Compound  Space group  Theory  Energy of formation [eV/atom]
Al3Co4W  I4/mmm  r2SCAN  -0.4
AlSc6N7  I4/mmm  PBEsol  -1.9
Ruddlesden–Popper Ti2Sr3O7  I4/mmm  SevenNet-0+D3(BJ) (machine-learned potential)  -3.2
ZnAu2Al  P4/mmm  rMS-RPBEl  -0.3